DFT results

1. unimolecular decomposition of CuHF(g) to CuF(g) and H(g): PBE0-D3(BJ)//ωB97X-D3(BJ) (remark: not checked against measurements) bond dissociation energy at 0 K 1.93 eV
2. unimolecular decomposition of NiCl2(OH2)(g) to NiCl(OH2)(g) and Cl(g): r²SCAN-D4//ωB97X-D3(BJ) (remark: not checked against measurements) bond dissociation energy at 0 K 3.67 eV